{"formula": "ScAlN2", "sg": "C2/m", "xc": "DFT (LDA)", "mean distance from the Al site to its 6 nearest neighbours [Å]": 2.093}